First-principles data

monoclinic (P21/c) HfO2 with Y on 6.25% of the cation sites and Ta on 6.25% of the cation sites (clamped to the polar phase's (001) plane at +2% biaxial strain, in its own lowest orientation, one quasi-random Hf28Y2Ta2O64 cell) was studied in HSE06 on r2SCAN+rVV10 geometries (remark: not checked against measurements), where its theoretical E_g (counting any defect levels) equals 5.19 eV.